DFT results

Compound & System & Method & Remark & Result \\
\hline
hydrogenated amorphous silicon (a-Si:H) containing 10% hydrogen (H12Si108 supercell) & reaction Si-H + H2 → Si-H + H2 of one molecule with one Si-H bond, at one 1.49 Å bond picked as typical, with the attacked Si bonded to 1 H and 3 Si, and the leaving H to 1 Si & transition-state theory on r2SCAN+rVV10 & not checked against measurements; a learned potential made the glass; other bonds change too; no tunnelling or back reaction & log10(A/s⁻¹) at 25 °C (ZPE term included in A) 13.4; log10(k/s⁻¹) at 400 °C, with the molecule already next to the bond -4.5; log10(A/s⁻¹) at 400 °C (ZPE term included in A) 12.6; log10(k/s⁻¹) at 900 °C, with the molecule already next to the bond 2.5; log10(A/s⁻¹) at 900 °C (ZPE term included in A) 12.3 \\
Y2Si2O7 glass & reaction Si-O + H2O → Si-OH + H-O of one molecule with one Si-O bond, one representative site: d(Si–O) = 1.64 Å, attacked Si neighbors 4 O, leaving O neighbors 1 Si + 2 Y, ∠Si–O–X = 97°, 124° from this bond & transition-state theory on r2SCAN+rVV10 & not checked against measurements; a learned potential made the glass; other bonds change too; the highest of 2 saddles; includes the molecule's move from another atom, where it may react more easily; a higher saddle may lie on the way; no tunnelling or back reaction & log10(A/s⁻¹) at 25 °C (ZPE term included in A) 14.1; log10(A/s⁻¹) at 400 °C (ZPE term included in A) 13.7; log10(A/s⁻¹) at 900 °C (ZPE term included in A) 13.6 \\
organosilicate glass (SiCOH) with one methyl group to three Si (modelled as Si30C10O55H30) & reaction Si-O + HF → Si-F + H-O of one molecule with one Si-O bond, at one 1.63 Å bond picked for a low product, with the attacked Si bonded to 3 O and 1 C, and the leaving O to 2 Si at an angle of 151° to the bond & transition-state theory on r2SCAN+rVV10 & not checked against measurements; the glass is a bond-switching model; no tunnelling or back reaction & log10(A/s⁻¹) at 900 °C (ZPE term included in A) 12.9 \\
hydrogenated amorphous silicon carbon nitride (SiCN:H) with 39 at.% H (model composition Si36N22C28H54) & reaction Si-CH3 + CH3OH → Si-OCH3 + CH4 of one molecule with one Si-CH3 bond, for one 1.87 Å Si–C bond selected for low transition-state energy, attacked Si coordinated by 2 N and 2 C, leaving C by 3 H and 1 Si, at 109°, 110° and 114° to the breaking bond & transition-state theory on r2SCAN+rVV10 & not checked against measurements; the glass is a bond-switching model; no tunnelling or back reaction & log10(A/s⁻¹) at 900 °C (ZPE term included in A) 13.6 \\
Sc2O3 glass & reaction Sc-O + H2O → Sc-OH + H-O of one molecule with one Sc-O bond, one representative bond of length 2.14 Å between the attacked Sc (bound to 6 O) and the departing O (bound to 4 Sc, at 97°, 98° and 118° to the bond) & transition-state theory on r2SCAN+rVV10 & not checked against measurements; a learned potential made the glass; other bonds change too; rough, as the saddle's unstable mode wasn't resolved; the attacked bond doesn't fully break; no tunnelling or back reaction & log10(A/s⁻¹) at 25 °C (ZPE term included in A) 13.8; log10(A/s⁻¹) at 400 °C (ZPE term included in A) 13.5; log10(A/s⁻¹) at 900 °C (ZPE term included in A) 13.4 \\
SrTiO3 glass & reaction Ti-O + H2O → Ti-OH + H-O of one molecule with one Ti-O bond, attack at Ti 5-fold coordinated by O, leaving O linked to 2 Ti and 1 Sr at 103° and 121° to the reacting bond, one 1.96 Å bond chosen for low product energy & transition-state theory on r2SCAN+rVV10 & not checked against measurements; a learned potential made the glass; other bonds change too; the attacked bond doesn't fully break; no tunnelling or back reaction & log10(A/s⁻¹) at 25 °C (ZPE term included in A) 14.8; log10(A/s⁻¹) at 400 °C (ZPE term included in A) 13.8; log10(A/s⁻¹) at 900 °C (ZPE term included in A) 13.5 \\
As2Se3 glass & reaction As-As + H2O → As-OH + H-As of one molecule with one As-As bond, at one 2.57 Å bond picked for a low transition state and for a low product, with the attacked As bonded to 2 Se and 1 As, and the leaving As to 2 Se and 1 As at angles of 97° and 98° to the bond & transition-state theory on r2SCAN+rVV10 & not checked against measurements; a learned potential made the glass; a higher saddle may lie on the way; no tunnelling or back reaction & log10(A/s⁻¹) at 25 °C (ZPE term included in A) 14.0; log10(k/s⁻¹) at 400 °C, with the molecule already next to the bond 3.5; reaction rate per bond at 400 °C in equilibrium with a gas reservoir at 1 bar (log10 of the value in s⁻¹) -1.0; log10(A/s⁻¹) at 400 °C (ZPE term included in A) 12.7; log10(k/s⁻¹) at 900 °C, with the molecule already next to the bond 7.0; reaction rate per bond at 900 °C in equilibrium with a gas reservoir at 1 bar (log10 of the value in s⁻¹) 1.8 \\
amorphous porous organosilicate (SiCOH) with a 2:3 molar ratio of methyl groups to silicon (Si27C18O45H54 structural model) & reaction Si-O + HCl → Si-Cl + H-O of one molecule with one Si-O bond, one bond chosen as representative, 1.62 Å long, coordination 3 O + 1 C at the attacked Si and 2 Si at the leaving O, angle at that O 141° & transition-state theory on r2SCAN+rVV10 & not checked against measurements; the glass is a bond-switching model; rough, as the saddle's unstable mode wasn't resolved; no tunnelling or back reaction & log10(A/s⁻¹) at 900 °C (ZPE term included in A) 11.1 \\
amorphous Si40C44H60 (SiC:H, [H] = 42 at.%) & reaction Si-H + H2O → Si-OH + H2 of one molecule with one Si-H bond, evaluated at one typical 1.48 Å bond, with the attacked Si centre forming one Si–H bond (1.48 Å) and three Si–C bonds (1.92, 1.93, 2.03 Å), and the displaced H linked to 1 Si & transition-state theory on r2SCAN+rVV10 & not checked against measurements; the glass is a bond-switching model; no tunnelling or back reaction & log10(A/s⁻¹) at 25 °C (ZPE term included in A) 14.0; log10(k/s⁻¹) at 400 °C, with the molecule already next to the bond -2.6; reaction rate per bond at 400 °C in equilibrium with a gas reservoir at 1 bar (log10 of the value in s⁻¹) -8.6; log10(A/s⁻¹) at 400 °C (ZPE term included in A) 12.9; log10(k/s⁻¹) at 900 °C, with the molecule already next to the bond 3.6; reaction rate per bond at 900 °C in equilibrium with a gas reservoir at 1 bar (log10 of the value in s⁻¹) -2.6 \\
fluorosilicate glass (SiOF) with 7% F (modelled as Si36F8O68) & reaction Si-F + HF → Si-F + HF of one molecule with one Si-F bond, at one 1.58 Å bond picked as typical, with the attacked Si bonded to F at 1.58, O at 1.60, O at 1.61 and O at 1.61 Å, and the leaving F to 1 Si & transition-state theory on r2SCAN+rVV10 & not checked against measurements; the glass is a bond-switching model; no tunnelling or back reaction & log10(A/s⁻¹) at 25 °C (ZPE term included in A) 12.9; log10(k/s⁻¹) at 400 °C, with the molecule already next to the bond 0.7; reaction rate per bond at 400 °C in equilibrium with a gas reservoir at 1 bar (log10 of the value in s⁻¹) -2.5; log10(A/s⁻¹) at 400 °C (ZPE term included in A) 12.1; log10(k/s⁻¹) at 900 °C, with the molecule already next to the bond 5.3; reaction rate per bond at 900 °C in equilibrium with a gas reservoir at 1 bar (log10 of the value in s⁻¹) 1.1 \\
organosilicate glass (SiCOH) with one methyl group to each Si (modelled as Si22C22O33H66) & reaction Si-O + H2 → Si-H + H-O of one molecule with one Si-O bond, at one 1.63 Å bond picked for a low product, with the attacked Si bonded to 3 O and 1 C, and the leaving O to 2 Si at an angle of 135° to the bond & transition-state theory on r2SCAN+rVV10 & not checked against measurements; the glass is a bond-switching model; no tunnelling or back reaction & log10(A/s⁻¹) at 25 °C (ZPE term included in A) 12.2; log10(k/s⁻¹) at 400 °C, with the molecule already next to the bond -5.1; reaction rate per bond at 400 °C in equilibrium with a gas reservoir at 1 bar (log10 of the value in s⁻¹) -12.7; log10(A/s⁻¹) at 400 °C (ZPE term included in A) 11.9; log10(k/s⁻¹) at 900 °C, with the molecule already next to the bond 2.0; reaction rate per bond at 900 °C in equilibrium with a gas reservoir at 1 bar (log10 of the value in s⁻¹) -4.5 \\
SiOCN glass (H atomic fraction 11%, model stoichiometry Si40O40N18C10H14) & reaction Si-N + HCl → Si-Cl + H-N of one molecule with one Si-N bond, one site chosen for a low-lying product: 1.75 Å bond, attacked Si with 2 O and 2 N neighbors, leaving N with 3 Si neighbors, angles to the bond 125° and 126° & transition-state theory on r2SCAN+rVV10 & not checked against measurements; the glass is a bond-switching model; the highest of 2 saddles; rough, as the saddle's unstable mode wasn't resolved; no tunnelling or back reaction & log10(A/s⁻¹) at 25 °C (ZPE term included in A) 9.8; log10(k/s⁻¹) at 400 °C, with the molecule already next to the bond 3.7; reaction rate per bond at 400 °C in equilibrium with a gas reservoir at 1 bar (log10 of the value in s⁻¹) 1.0; log10(A/s⁻¹) at 400 °C (ZPE term included in A) 10.4; log10(k/s⁻¹) at 900 °C, with the molecule already next to the bond 6.7; reaction rate per bond at 900 °C in equilibrium with a gas reservoir at 1 bar (log10 of the value in s⁻¹) 2.7 \\
amorphous Si2N2O & reaction Si-N + H2 → Si-H + H-N of one molecule with one Si-N bond, at one 1.88 Å bond picked for a low transition state and for a low product, with the attacked Si bonded to 4 N, and the leaving N to 3 Si at angles of 89° and 156° to the bond & transition-state theory on r2SCAN+rVV10 & not checked against measurements; a learned potential made the glass; no tunnelling or back reaction & log10(A/s⁻¹) at 900 °C (ZPE term included in A) 12.7 \\
silicon-rich hydrogenated amorphous silicon nitride (SiN:H) with 13% H (modelled as Si52N56H16) & reaction Si-H + HF → Si-F + H2 of one molecule with one Si-H bond, at one 1.48 Å bond picked as typical, with the attacked Si bonded to 1 H and 3 N, and the leaving H to 1 Si & transition-state theory on r2SCAN+rVV10 & not checked against measurements; the glass is a bond-switching model; no tunnelling or back reaction & log10(A/s⁻¹) at 25 °C (ZPE term included in A) 13.9; log10(k/s⁻¹) at 400 °C, with the molecule already next to the bond 0.7; reaction rate per bond at 400 °C in equilibrium with a gas reservoir at 1 bar (log10 of the value in s⁻¹) -2.7; log10(A/s⁻¹) at 400 °C (ZPE term included in A) 12.9; log10(k/s⁻¹) at 900 °C, with the molecule already next to the bond 5.6; reaction rate per bond at 900 °C in equilibrium with a gas reservoir at 1 bar (log10 of the value in s⁻¹) 1.0 \\
organosilicate glass (SiCOH) with 25% of its bridges as Si-CH2-Si (Si32C16O48H32 model) & reaction Si-O + H2O → Si-OH + H-O of one molecule with one Si-O bond, one site picked for a low-lying product, d(Si–O) = 1.62 Å, ∠Si–O–Si = 162°, attacked Si bound to 4 O, leaving O to 2 Si & transition-state theory on r2SCAN+rVV10 & not checked against measurements; the glass is a bond-switching model; no tunnelling or back reaction & log10(A/s⁻¹) at 25 °C (ZPE term included in A) 13.5; log10(k/s⁻¹) at 400 °C, with the molecule already next to the bond 2.6; reaction rate per bond at 400 °C in equilibrium with a gas reservoir at 1 bar (log10 of the value in s⁻¹) -1.7; log10(A/s⁻¹) at 400 °C (ZPE term included in A) 12.5; log10(k/s⁻¹) at 900 °C, with the molecule already next to the bond 6.5; reaction rate per bond at 900 °C in equilibrium with a gas reservoir at 1 bar (log10 of the value in s⁻¹) 1.2 \\
SiBCN glass (H atomic fraction 8%, model stoichiometry Si28B24N54C8H10) & reaction B-N + NH3 → B-NH2 + H-N of one molecule with one B-N bond, at one reaction site screened for a low transition-state energy, with a 1.46 Å bond, first shell of attacked B: 1 N and 2 C, of leaving N: 1 B and 2 Si at 98° and 130° from that bond & transition-state theory on r2SCAN+rVV10 & not checked against measurements; the glass is a bond-switching model; the attacked bond doesn't fully break; no tunnelling or back reaction & log10(A/s⁻¹) at 25 °C (ZPE term included in A) 15.3; log10(A/s⁻¹) at 400 °C (ZPE term included in A) 14.1; log10(A/s⁻¹) at 900 °C (ZPE term included in A) 13.8 \\
phosphorus-doped oxide (PSG) with 1 P per 8 Si (Si32P4O74 cell) & reaction Si-O + H2O → Si-OH + H-O of one molecule with one Si-O bond, for cleavage of one 1.65 Å bond chosen for its low final-state energy, with attack on Si bound to 4 O and the leaving-group O joining 1 P and 1 Si at 130° & transition-state theory on r2SCAN+rVV10 & not checked against measurements; the glass is a bond-switching model; rough, as the saddle's unstable mode wasn't resolved; no tunnelling or back reaction & log10(A/s⁻¹) at 900 °C (ZPE term included in A) 11.9 \\
amorphous SiO2 with one OH group to six Si (modelled as Si36O75H6) & reaction Si-OH + H2 → Si-H + H2O of one molecule with one Si-OH bond, at one 1.62 Å bond picked for a low transition state, with the attacked Si bonded to 4 O, and the leaving O to 1 H and 1 Si at an angle of 114° to the bond & transition-state theory on r2SCAN+rVV10 & not checked against measurements; the glass is a bond-switching model; the highest of 2 saddles; no tunnelling or back reaction & log10(A/s⁻¹) at 25 °C (ZPE term included in A) 9.9; log10(k/s⁻¹) at 400 °C, with the molecule already next to the bond -7.6; reaction rate per bond at 400 °C in equilibrium with a gas reservoir at 1 bar (log10 of the value in s⁻¹) -10.6; log10(A/s⁻¹) at 400 °C (ZPE term included in A) 9.8; log10(k/s⁻¹) at 900 °C, with the molecule already next to the bond -0.3; reaction rate per bond at 900 °C in equilibrium with a gas reservoir at 1 bar (log10 of the value in s⁻¹) -3.4 \\
BPSG with an atomic ratio B:P:Si = 3:2:14 (modeled as Si28B6P4O75) & reaction B-O + H2 → B-H + H-O of one molecule with one B-O bond, single site chosen for a low-energy product: bond length 1.36 Å, B under attack bound to 3 O, departing O bound to 1 B and 1 Si with a bond angle of 149° & transition-state theory on r2SCAN+rVV10 & not checked against measurements; the glass is a bond-switching model; no tunnelling or back reaction & log10(A/s⁻¹) at 25 °C (ZPE term included in A) 10.5; log10(k/s⁻¹) at 400 °C, with the molecule already next to the bond -5.7; reaction rate per bond at 400 °C in equilibrium with a gas reservoir at 1 bar (log10 of the value in s⁻¹) -9.5; log10(A/s⁻¹) at 400 °C (ZPE term included in A) 10.5; log10(k/s⁻¹) at 900 °C, with the molecule already next to the bond 1.1; reaction rate per bond at 900 °C in equilibrium with a gas reservoir at 1 bar (log10 of the value in s⁻¹) -2.7 \\